First-principles data

At the r2SCAN+rVV10 level, a short-circuited RuAl(110)/Hf0.5Zr0.5O2(001)/RuAl(110) capacitor with a ferroelectric Pca2_1 film (8 cation planes thick, ordered alloy, CsCl-type RuAl strained to fit the film, abrupt single-domain model, polarization counted from cubic fluorite, with 1 O added for each outermost cation at its top interface, polarized away from the top interface, at the interface that the polarization points away from) (remark: not checked against measurements; an electrode reconstructed) shows an interfacial Hf–Al contact density (Hf in the film, Al in the electrode) of 3.8 per nm², a minimum Hf(film)–Al(electrode) interatomic distance d_min of 2.96 angstrom, a mean contact distance d(Hf_film–Al_electrode) of 3.19 angstrom, an interfacial Zr–Al contact density (Zr in the film, Al in the electrode) of 6.3 per nm², a minimum Zr(film)–Al(electrode) interatomic distance d_min of 3.01 angstrom and a mean contact distance d(Zr_film–Al_electrode) of 3.25 angstrom.

According to rev-vdW-DF2, CHN(CH)CH2CH2N on Co/Si-terminated CoSi2(110) has a shortest C-Si distance (adsorbate C, surface Si) of 1.86 angstrom, a shortest C-Co distance (adsorbate C, surface Co) of 2.17 angstrom, a shortest N-Si distance (adsorbate N, surface Si) of 1.75 angstrom, a longest C-N bond length in the adsorbate of 1.46 angstrom and a C–C bond length in the adsorbate of 1.57 angstrom.

At the r2SCAN molecular dynamics level, one impact of a neutral 50 eV Ar atom on Si(111), with one CH3 on each top Si atom (incident along the normal, on a line that passes 1.03 Å from H 2.3 Å above the top and 1.30 Å from H 2.3 Å above the top, slab at 0 K, depths below the host's highest atom, negative above it) (remark: the slab is thin for this impact; one trajectory, not a mean) shows a depth z of the projectile 0.8 fs into the simulation of -5.07 angstrom, a depth z of the projectile 5 fs into the simulation of -4.42 angstrom, a depth z of the projectile 9.2 fs into the simulation of -3.77 angstrom, a depth z of the projectile 13.5 fs into the simulation of -3.12 angstrom, a depth z of the projectile 18 fs into the simulation of -2.49 angstrom and a depth z of the projectile 22.7 fs into the simulation of -1.87 angstrom.

At the r2SCAN+rVV10//rev-vdW-DF2 level, adsorbed NH2 on the ruthenium (0001) surface already bearing 1.9 methylcyclopentadienyl groups per square nanometer (lateral cell area: 1.59 nm²) (remark: the same calculation in rev-vdW-DF2 missed its lab check on clean surfaces; the clean surface's cell may differ in width) shows a change in adsorption energy relative to the clean surface (positive = weaker binding) of 0.20 eV.

At the HISS level, a normal Si-O bond in the near-interface region of the HfSiO4/Si(001) stack (0.1 Å into the Si from interface 1, the upper (001) face of Si against HfSiO4, total charge 0, reaction: among the atoms of Si-O + H2O, a step that breaks O-H and forms Si-O and O-H) (remark: one path at one site in one model; not checked against measurements) shows an energy of reaction (final minus initial state) of 1.26 eV.

At the ωB97M-V//ωB97X-D3(BJ) level, the gas-phase dissociation BMe2(NiPr2) → BMe(NiPr2) + CH3 (remark: not checked against measurements) shows a bond dissociation energy at 0 K of 4.31 eV.

According to r2SCAN meta-GGA, an O atom (bonded to 3 In; 3.11 Å from the defect) at an O vacancy (charge +2; the missing O was bonded to 3 In; nearest metals In at 2.1 Å, In at 2.2 Å, In at 2.5 Å, In at 3.4 Å and In at 3.8 Å) in In2O3 (amorphous) (remark: such values missed their lab check; a learned potential made the glass) has a ¹⁷O C_Q of 5.04 MHz and an asymmetry parameter of the nuclear quadrupole interaction of 0.24.

According to ωB97M-V/SMD//B3LYP-D4, the first transition state in the aqueous cleavage of the Si-O bond of Si(OH)3-OAs(OH)2 (a cluster model of arsenic-doped oxide) by H2PO4⁻ (3 further explicit waters, etchant at 1 mol/L, associative path; at this point: Si-O forms) has a Si-O Wiberg bond order (bond to the leaving group) of 0.66, an IAO charge on the central Si atom of 1.86 e, an IAO charge on the leaving O of -0.94 e and a Wiberg bond order of the Si–O bond being formed of 0.31.

At the r2SCAN meta-GGA level, H interstitial in amorphous Sn-Zn-O (Sn:Zn = 1:2) (arithmetic mean over O sites with 3-fold coordination by Sn) (remark: a learned potential made the glass; not checked against measurements) shows a relative site energy versus the average O site (q = +1) of 0.29 eV.

According to TASK, a vacant oxygen site near the boundary between the Al2O3 overlayer and indium-terminated InAs(001) (1.8 Å into the amorphous Al2O3 from interface 2, the lower cation-terminated (001) face of InAs against Al2O3, at a site bonded to 3 Al) (remark: one site in one model; shallow levels aren't counted; the defect moves or rebonds away from this site; a lower structure may be missing) has a thermodynamically stable charge state for all Fermi levels in the InAs gap of 2 e.

At the r2SCAN+rVV10 level, a rearranged, initially bare m-ZrO2(001) slab with O replaced at an areal density of 8.4 nm⁻² by 2 F per O (A = 1.07 nm² per surface cell) (remark: a rebuilt layer, which a real surface needn't reach) shows a number of broken back bonds per cell of 1.

According to r2SCAN meta-GGA, an ordered substitutional alloy with O occupying 1/8 of the N sites in AlN (space group #186) (wurtzite structure, neutral Al8N7O cell of symmetry P1) (remark: a metastable form, as the cell has a lower one with no load; good to about 1 Å³) has a volume difference from the pure host crystal per oxygen atom of 2.0 Å3.

At the r2SCAN ΔSCF level, a Hf atom (bonded to 4 O at 2.00 to 2.17 Å, 1 H at 2.24 Å and 1 Ti at 2.96 Å; bonded to the added H; 2.8 Å into the orthorhombic Hf0.5Zr0.5O2 from the electrode's outer plane that the polarization points away from) at interstitial H (1.8 Å into the orthorhombic Hf0.5Zr0.5O2 from the electrode's outer plane that the polarization points away from) in a stack of TiN(111)/orthorhombic Hf0.5Zr0.5O2/TiN(111) stack (remark: atoms' shifts narrowly missed their lab check; one small model of the interface; the stack's own moments are left out; without the defect, a final state screened by an electron from the metal, up to 1 eV under the poorly screened one; a final state screened by an electron from the metal, up to 1 eV under the poorly screened one; the frozen core made Hf's shifts 21% too large in test molecules) shows a Hf 4f chemical shift relative to the same atom in the absence of the defect of -0.02 eV.

According to HSE06 hybrid DFT, carbon substituting for oxygen neighboring zirconium substituting for hafnium in monoclinic HfO2 (space group #14) (charge +1, spin 1/2, on the O site with 3 Hf at a mean 2.08 Å, about C1 symmetry, nucleus: Hf with 7 O at 2.04 to 2.24 Å, 3.14 Å from the atom with the most spin) has an integrated spin magnetization in the atom's Voronoi volume of 0.010 electrons, a s-orbital spin population in the atom's PAW sphere of 0.001 electrons, a p-orbital spin population in the atom's PAW sphere of 0.001 electrons and an integrated d spin density inside the atomic PAW sphere of 0.008 electrons.

According to LAK ΔSCF on r2SCAN geometries, the O atom (of those within 4 Å) whose 1s level changes most at an O vacancy (charge +2) in amorphous In-Zn oxide (In:Zn = 5:1) (remark: not checked against measurements; a learned potential made the glass; without the cell's charged background, about 0.2 eV higher per unit of positive charge; some sites aren't minima in HSE06; some sites include a lasting rearrangement of the glass) has an avg. ΔBE(O 1s) (13 sites bonded to 4 In, vs. mean O BE of the defect-free film) of 0.46 eV.

At the RPBE on r2SCAN geometries level, the recoil ejection of MgF from the surface of initially clean MgO(100) in which O is replaced by 2 F, 5.7 per square nanometre (outward-normal kick to the whole MgF group incl. shared ligands, 1 Mg-O, 3 Mg-F and 2 F-Mg bonds to the surface, Mg 0.16 Å below the highest atom, 1.41 nm² cell, 0 K) (remark: not checked against measurements) shows an unrelaxed binding energy of MgF (cost of removal as a neutral unit, all atoms fixed) of 8.30 eV.